Computed values

GaAl4P2As3 [I-4m2] | DFT-LDA | volume: 21 Å³ per atom